Simulation summary

Compound	Symmetry	Method	Result
Ir2PdGe3	P4/mmm	PBEsol	lowest zone-center optical phonon frequency (negative if imaginary) 31.96 cm⁻¹
CdAgPO4	I-4	r2SCAN+D3(BJ)	lowest zone-center optical phonon frequency (negative if imaginary) 53.12 cm⁻¹; direction-averaged optical dielectric constant 3.002; zero-frequency electronic refractive index (directional average) 1.733; linear birefringence (e-ray index minus o-ray index) -0.041